| Formula | Symmetry | System | Functional | Remark | Result |
|---|---|---|---|---|---|
| orthorhombic Ir₂S₂BrCl | No. 25 | - | r2SCAN+rVV10 | - | enthalpy of formation -0.52 eV atom⁻¹ |
| α-quartz germania | - | Hf atom occupying a Ge lattice site paired with a Ge-site vacancy | DFT-HSE06 | Hf_Ge–v_Ge(-4) may not be converged | metastable transition level (-3/-4) above Ev 4.28 eV; metastable transition level (-3/-4) below Ec 1.18 eV |
| ZnSi₀.₈₇₅Ge₀.₁₂₅N₂ | No. 33 | substitutionally disordered alloy | DFT-HSE06 | - | calculated electronic band gap 4.71 eV |
| orthorhombic ZnBeS₂ | No. 33 | (110) surface, outermost layer ZnS, subsurface ZnS, from the bulk band edges | DFT-r2SCAN | - | EA 2.33 eV |
| orthorhombic ZnWO₃F₂ | No. 63 | H interstitial defect, at the defect's most favorable μ limit | r2SCAN with HSE06 band edges | - | formation energy in the +1 charge state with the Fermi level at the valence band maximum -2.86 eV; formation energy in the 0 charge state with the Fermi level at the valence band maximum 1.22 eV; formation energy in the -1 charge state with the Fermi level at the valence band maximum 6.20 eV |
| orthorhombic Ga₂GeO₅ | No. 63 | Ge-site vacancy | r2SCAN with HSE06 band edges | - | N_unpaired (q = +1) 1; N_unpaired (q = 0) 2; N_unpaired (q = -1) 1; N_unpaired (q = -2) 0.00; N_unpaired (q = -3) 1; N_unpaired (q = -4) 0.00 |
| Ge₀.₆₃₃Hg₀.₃₆₇Te | No. 160 | substitutionally disordered alloy | r2SCAN+rVV10 | - | average germanium–tellurium nearest-neighbour (NN) separation 3.00 Å; average mercury–tellurium nearest-neighbour (NN) separation 3.07 Å |
| K3AlP2 | P-1 | Si on Al's site, site 2i at 0.34 0.61 0.99 | r2SCAN+rVV10 with HSE06 band edges | further charges may be stable | N_unpaired (q = +1) 0.00; N_unpaired (q = 0) 1 |